ωB97M-V//ωB97X-D3(BJ) gives the gas-phase oxidative addition Mo(CO)5 + CH4 → MoH(CH3)(CO)5 (remark: this method missed its lab check on transition metals' reaction enthalpies) a ΔH of reaction at 298 K of 70.1 kJ/mol, a Gibbs free energy of reaction at 100 °C and 1 bar of 116.0 kJ/mol, a Gibbs free energy of reaction at 200 °C and 1 bar of 128.3 kJ/mol, a Gibbs free energy of reaction at 300 °C and 1 bar of 140.3 kJ/mol and a Gibbs free energy of reaction at 400 °C and 1 bar of 152.0 kJ/mol.
r2SCAN-D4//ωB97X-D3(BJ) gives the gas-phase reaction CH3C(O)OH + cyclo[CH2SiH2CH2SiH2] → CH3SiH2CH2SiH2OC(CH3)O (second reactant: a molecular model of a carbosilane ring of two Si; surface modeled: a low-k organosilicate) (remark: not checked against measurements) a ΔH of reaction at 298 K of -174.7 kJ/mol.
r2SCAN+rVV10//PBE0-D3(BJ) predicts that the gas-phase reaction RhF5 → RhF4 + F (remark: not checked against measurements) has a molar reaction enthalpy at 298 K of 186.5 kJ/mol.
PW6B95-D3(BJ)//ωB97X-D3(BJ) predicts that gas-phase protolytic ligand exchange between MoCl₄ and (CH₃)₂NNH₂ forming Mo(CH₃N(CH₃)NH)Cl₃ and HCl (remark: the same calculation in ωB97M-V missed its lab check on transition metals' reaction enthalpies) has a ΔH of reaction at 298 K of -21.3 kJ/mol.
ωB97M-V//ωB97X-D3(BJ) gives the gas-phase reaction HfCpCl3 + Si(OCH3)(OSiH3)3 → Hf(CH3O)CpCl2 + SiCl(OSiH3)3 (second reactant: a molecular model of a methoxy group; surface modeled: silica) (remark: not checked against measurements) a ΔH of reaction at 298 K of 30.3 kJ/mol, a Gibbs free energy of reaction at 100 °C and 1 bar of 29.1 kJ/mol, a Gibbs free energy of reaction at 200 °C and 1 bar of 29.1 kJ/mol, a Gibbs free energy of reaction at 300 °C and 1 bar of 29.2 kJ/mol and a Gibbs free energy of reaction at 400 °C and 1 bar of 29.3 kJ/mol.
ωB97M-V//ωB97X-D3(BJ) predicts that the gas-phase silylation Zn(C2H5)2 + SiH2Cl2 → Zn(SiHCl2)(C2H5) + C2H6 (remark: not checked against measurements) has a ΔH of reaction at 298 K of -49.2 kJ/mol, a Gibbs free energy of reaction at 100 °C and 1 bar of -46.6 kJ/mol, a Gibbs free energy of reaction at 200 °C and 1 bar of -45.4 kJ/mol, a Gibbs free energy of reaction at 300 °C and 1 bar of -44.0 kJ/mol and a Gibbs free energy of reaction at 400 °C and 1 bar of -42.6 kJ/mol.
CCSD(T)//ωB97X-D3(BJ) predicts that the insertion reaction Si<sub>2</sub>H<sub>6</sub> + SiH<sub>2</sub> → Si<sub>3</sub>H<sub>8</sub> in the gas phase has a ΔH of reaction at 298 K of -228.9 kJ/mol.
PBE0-D3(BJ)//ωB97X-D3(BJ) gives the gas-phase reaction WF6 + SiH(OSiH3)3 → W(Si(OSiH3)3)F5 + HF (second reactant: a molecular model of a hydride; surface modeled: silica) (remark: not checked against measurements) a ΔH of reaction at 298 K of 143.3 kJ/mol.